First-principles data

Zr2MoB6 (space group P6/mmm), Hf substituting for Zr, 1 in 12 by MACE-MPA-0 (machine-learned potential) => substitution energy -0.04 eV